{"formula": "SiOCH model surface of methylated a-SiO₂ (2.8 Si-CH₃/nm², 1.4 OH/nm²)", "case": "reaction O-H* + CoCp2 → O-Co(C5H5)* + CpH (CoCp2 = bis(cyclopentadienyl)cobalt), supercell area of 1.45 nm²", "xc": "HSE06-D3(BJ)//r2SCAN+rVV10", "remark": "not checked against measurements; its electronic state is in doubt; one patch of a glass that a learned potential made; the slab may have a lower form", "reaction energy between isolated reactants and isolated products [eV]": 0.22, "reaction energy for desorption of the gaseous product [eV]": 0.57}
{"formula": "In-Ga-Zn oxide (amorphous, 2:1:2 metal atomic ratio)", "case": "O atom (bonded to 3 In and 1 Zn; 3.08 Å from the defect) at an O vacancy (charge +2; the missing O was bonded to 2 In and 1 Zn; nearest metals In at 2.3 Å, In at 2.4 Å, Zn at 2.8 Å, In at 2.8 Å and In at 3.1 Å)", "xc": "HSE06 on r2SCAN geometries", "remark": "such values missed their lab check; a learned potential made the glass; the sign means little, as η is near 1", "¹⁷O C_Q [MHz]": -2.14}